DFT results

## an intermediate of the gas-phase ligand exchange Ti(CH3)CpCl2 + Al(CH3)3 → Ti(CH3)2CpCl + Al(CH3)2Cl, singlet, with both the old and the new bonds
PBE0-D3(BJ)//ωB97X-D3(BJ) results
remark: not checked against measurements
relative enthalpy at 298 K (vs. separated reactants): -22.5 kJ mol⁻¹

## HfS2 (P-3m1) with P on 5.56% of the S sites (1.7×10²¹ cm⁻³), bulk layered host at its undoped r2SCAN+rVV10 lattice constants, regularly spaced neutral dopants, without spin-orbit effects
TASK on r²SCAN+rVV10 geometries results
remark: not checked against measurements
E_VBM − E_F of the pure host at equal hole concentration with a homogeneous compensating background charge: 0.243 eV